Computed values

Formula  Theory  Adatom energy at the step bottom relative to the terrace [eV]
isolated Ag adatom at the A step of stepped Zn(0001) (square microfacet)  PBEsol  -0.988